DFT results

PET-OMat-S (machine-learned potential) gives ordered TaTeSe₀.₅S₀.₅ in P3m1, trigonal (remark: doubtful: it includes the strain energy of another functional's geometry) an energy of mixing from Ta2Se3S and Ta2Te3S in the P3m1 structure of 5.397 meV/atom.

PET-OMat-S (machine-learned potential) predicts that ordered TaTe₀.₅SeS₀.₅ in P3m1, trigonal (remark: doubtful: it includes the strain energy of another functional's geometry) has an energy of mixing from Ta2Se3S and Ta2Te3S in the P3m1 structure of 6.795 meV/atom.